Computed values

otherwise H-covered Si(111), reaction CH3* + H* → CH4(g) (recombinative desorption) at two neighbouring top atoms (Si-CH3 and Si-H), 1.15 nm² cell
functional: rev-vdW-DF2//r2SCAN+rVV10
remark: r2SCAN+rVV10 missed its lab check on barriers; a state with two lone dangling bonds may have a lower, spin-polarized form
activation energy Ea: 2.92 eV
reverse barrier from the adsorbed products: 0.89 eV

otherwise H-covered Ge(110), reaction H2O(g) → OH* + H* (dissociative adsorption) at two bonded surface atoms (bare Ge and bare Ge), 1.36 nm² cell
functional: HSE06-D3(BJ)//r2SCAN+rVV10
remark: r2SCAN+rVV10 missed its lab check on barriers
activation barrier relative to the adsorbed state: 1.20 eV
transition state energy with respect to the isolated reactants: 0.54 eV
reverse activation energy: 1.88 eV

fluorine-functionalized amorphous HfO₂ at a coverage of 6.7 F/nm², reaction F* + RuO4 → RuO4F* (bound by one of its O in the place of that F), 1.19 nm² supercell
functional: rev-vdW-DF2//r2SCAN+rVV10
remark: r2SCAN+rVV10 missed its lab check on barriers; one patch of a glass that a learned potential made; the slab has a lower form
activation energy from the adsorbed state: 1.59 eV
TS energy relative to separated reactants: 0.84 eV

α-cristobalite SiO2(101) with 4.9 single silanols per nm², etch step (*O)3SiCl + HF(g) → (*O)3SiF + HCl(g) (HF replacing Cl), 1.63 nm² cell
functional: rev-vdW-DF2//r2SCAN+rVV10
remark: r2SCAN+rVV10 missed its lab check on barriers; a higher saddle may lie on the way
activation barrier relative to the adsorbed reactants: 1.74 eV
barrier height relative to the separated reactants: 1.09 eV
reverse barrier from the adsorbed products: 1.86 eV

amorphous Al₂O₃ surface with an OH density of 7.2 nm⁻², reaction OH* + ethanedithiol → C2H5S2* + H2O (ethanedithiol = 1,2-ethanedithiol), 1.11 nm² supercell
functional: r2SCAN+rVV10
remark: this method missed its lab check on barriers; one patch of a glass that a learned potential made; the slab has a lower form
activation energy from the adsorbed state: 0.52 eV
TS energy relative to separated reactants: -0.54 eV

bare TiN(100) slab, reaction Hthd → C11H19O2* + H* (by C-H scission, with the H going to the surface's N; Hthd = 2,2,6,6-tetramethyl-3,5-heptanedione (enol)), 1.78 nm² supercell
functional: rev-vdW-DF2//r2SCAN+rVV10
remark: r2SCAN+rVV10 missed its lab check on barriers
activation energy from the adsorbed state: 1.93 eV
TS energy relative to separated reactants: 0.12 eV

amorphous Si₃N₄ with 4.3 NH₂ and 4.3 NH per 100 Å² of surface, reaction APTES → C9H22NO3Si* + H* (by N-H scission, opening one of the surface's Si-N bonds; APTES = (3-aminopropyl)triethoxysilane), 1.16 nm² supercell
functional: optB88-vdW//r2SCAN+rVV10
remark: r2SCAN+rVV10 missed its lab check on barriers; crowded by its periodic images; its edge-sharing tetrahedra may be unusually reactive; one patch of a glass that a learned potential made; the slab has a lower form
activation energy from the adsorbed state: 1.36 eV
TS energy relative to separated reactants: -0.20 eV

β-ZrF4(100), ligand transfer F* + AlCl(CH3)2 → CH3* + AlFCl(CH3), which hands CH3 to a top Zr atom (originally bonded to 6 F; already with 2 CH3 in place of as many F), 1.54 nm² cell
functional: RPBE//r2SCAN+rVV10
remark: r2SCAN+rVV10 missed its lab check on barriers; a higher saddle may lie on the way; a lower path may exist; the barrier may be largely the molecule's release from another site; the saddle may be that of another motion; this method's largest rise lies between other states
activation barrier relative to the adsorbed state: 1.44 eV
TS energy relative to separated reactants: 1.36 eV
reverse barrier height referenced to an intermediate: 0.76 eV

clean Si(001)-2×1, reaction SiH3Cl(g) → SiH2Cl* + H* (dissociative adsorption; SiH2Cl goes to the Ge atom and H to the Si atom) at neighbouring atoms of two dimers in one row (bare Si and bare Ge), 2.36 nm² cell
functional: r2SCAN+rVV10
remark: this method missed its lab check on barriers; a state with two lone dangling bonds may have a lower, spin-polarized form
activation barrier relative to the adsorbed state: 0.45 eV
transition state energy with respect to the isolated reactants: -0.03 eV
reverse activation energy: 1.82 eV
overall reaction barrier, maximum energy rise from any state to a subsequent state: 0.45 eV

W(110) with a terrace F coverage of 3.5 nm⁻², etch step *WOF2 + *F → WOF3(g) (the W is an adatom, and takes F from the terrace), 1.13 nm² surface cell
functional: rev-vdW-DF2//r2SCAN+rVV10
remark: not checked against measurements; a higher saddle may lie on the way
barrier height: 0.77 eV
reverse barrier from the adsorbed products: 0.83 eV

clean Cu(100), reaction aniline → NHPh* + H* (by N-H scission), 1.01 nm² supercell
functional: RPBE//r2SCAN+rVV10
remark: r2SCAN+rVV10 missed its lab check on barriers
activation energy from the adsorbed state: 1.17 eV
TS energy relative to separated reactants: 1.94 eV

clean Mo(110), reaction HexSH → C6H13* + S* + H* (in which further bonds part too; HexSH = hexanethiol), 1.12 nm² supercell
functional: rev-vdW-DF2//r2SCAN+rVV10
remark: r2SCAN+rVV10 missed its lab check on barriers; crowded by its periodic images
activation energy from the adsorbed state: 0.74 eV
TS energy relative to separated reactants: -1.29 eV